First-principles data

InSiTe3 (P-31m), -2.4% uniaxial strain along [1-100] / rVV10 / volume per atom: 31.8 Å3/atom